Calculated properties

Calculations on NaLi3MoO5 [Cc] with r2SCAN+rVV10 yield a formation energy per atom of -2.2 eV per atom. With PBEsol, we obtain for CaCdIn6 [Fm-3m] a formation energy per atom of -0.2 eV per atom. Calculations on SrNb3O6 [P-62m] with r2SCAN yield a formation energy per atom of -2.9 eV per atom. Calculations on Ag2TeBr6 [C2/m] with r2SCAN+rVV10 yield a formation energy per atom of -0.4 eV per atom. With r2SCAN, we obtain for LiRuSi [P4/nmm] a formation energy per atom of -0.4 eV per atom. With r2SCAN+rVV10, we obtain for K2NiP2 [Cmcm] a formation energy per atom of -0.3 eV per atom. With r2SCAN, we obtain for chalcopyrite BeSiAs2 a formation energy per atom of -0.3 eV per atom. Calculations on PtP2H2 [Pbca] with r2SCAN+rVV10 yield a formation energy per atom of -0.4 eV per atom. With r2SCAN, we obtain for PtZnAs [F-43m] a formation energy per atom of -0.4 eV per atom. With r2SCAN+rVV10, we obtain for CsGeBr3 [Amm2] a formation energy per atom of -1.2 eV per atom. With r2SCAN, we obtain for Au3TlSi [Pm-3m] a formation energy per atom of 0.0 eV per atom. With r2SCAN+rVV10, we obtain for Au3InSb2 [P-62m] a formation energy per atom of -0.1 eV per atom. With HSE06, we obtain for hexagonal LiZnSb [P63mc] a formation energy per atom of -0.5 eV per atom. With r2SCAN, we obtain for CaPdZn [Pnma] a formation energy per atom of -0.6 eV per atom. Calculations on Cs2Se2O5 [C2/c] with r2SCAN yield a formation energy per atom of -1.4 eV per atom. With r2SCAN+rVV10, we obtain for AgI3O8 [I-4] a formation energy per atom of -0.3 eV per atom. In the lab, SrO (NaCl type, Fm-3m) shows a formation enthalpy of -592 kJ/mol (298 K). With r2SCAN+rVV10, we obtain for SrO [P63/mmc] a formation energy per atom of -3.0 eV per atom. Calculations on LiPd [Fd-3m] with r2SCAN yield a formation energy per atom of -0.3 eV per atom. Calculations on LuHg2 [I4/mmm] with r2SCAN yield a formation energy per atom of -0.3 eV per atom. Calculations on HgSnCl2 [P-3m1] with r2SCAN+rVV10 yield a formation energy per atom of -0.5 eV per atom. Calculations on Li2Si3B2O10 [I-42d] with r2SCAN yield a formation energy per atom of -2.7 eV per atom. Calculations on MgTi3N4 [R-3m] with r2SCAN yield a formation energy per atom of -1.7 eV per atom. Calculations on Nb3AuZn [P213] with r2SCAN yield a formation energy per atom of -0.1 eV per atom. Calculations on La2MgGe2 [P4/mbm] with r2SCAN+rVV10 yield a formation energy per atom of -0.9 eV per atom. Calculations on Pt4Zn3Ge3Si2 [P-43m] with r2SCAN yield a formation energy per atom of -0.4 eV per atom. Calculations on CsRb2BiF6 [Pmmm] with HSE06 yield a formation energy per atom of -2.6 eV per atom. With r2SCAN, we obtain for Y4Pb2SnSi [Amm2] a formation energy per atom of -0.7 eV per atom. With LDA, we obtain for ThHgBiN [P4/nmm] a formation energy per atom of -0.9 eV per atom. Calculations on CaAg2Si2 [I4/mmm] with r2SCAN yield a formation energy per atom of -0.3 eV per atom. With HSE06, we obtain for Li2CdSnTe4 [I-42m] a formation energy per atom of -0.7 eV per atom. Calculations on Cs2Te2 [Pbam] with r2SCAN+rVV10 yield a formation energy per atom of -1.1 eV per atom. With r2SCAN, we obtain for LaO(OH) [P213] a formation energy per atom of -2.7 eV per atom.